compound, symmetry, functional, mean distance from the V site to its 4 nearest neighbours [Å]
V2NbC2, "C2/c, monoclinic", r2SCAN, 2.049